Calculated properties

## the reaction CHC* → CH* + C* on Ru(0001) precovered with 3.9 O per nm², 1.02 nm² cell
RPBE//rev-vdW-DF2 results
remark: not checked against measurements
ΔE$_{r}$ (each adsorbed species calculated separately): 0.31 eV